Simulation summary

compound; case; functional; remark; isotropic part of the 95Mo hyperfine tensor at the atom with the largest spin, charge state +1 [MHz]
Hf on Mo's site near the interface of amorphous HfO2 on monolayer MoS2; 3.0 Å into the monolayer MoS2 from interface 2, at a site bonded to 6 S; HSE06+D3(BJ); "one site in one model; this method missed its lab check"; 31.8